DFT results

NbMn2 Laves phase by BLYP => spin moment of Nb 0.03 μB, spin moment of Mn 1.07 μB
A15 Nb3Al by r2SCAN => spin moment of Nb 0.00 μB
GaNb4S8 (F-43m) by RPBE => spin moment of Nb 0.00 μB
C15 NbCr2 (Fd-3m) by SCAN => spin moment of Nb 0.00 μB, spin moment of Cr 0.00 μB
C14 Laves phase NbFe2 by PBE => spin moment of Nb 0.13 μB, spin moment of Fe 1.59 μB
C15 NbCo2 (Fd-3m) by r2SCAN0 => spin moment of Nb 0.03 μB, spin moment of Co 2.08 μB
Nb3Au (Pm-3n) by rVV10 => spin moment of Nb 0.00 μB
NbFeSb (F-43m) by PBE => spin moment of Nb 0.00 μB, spin moment of Fe 0.00 μB
NbCo3 (P63mc) by optB86b-vdW => spin moment of Nb 0.21 μB, spin moment of Co 1.37 μB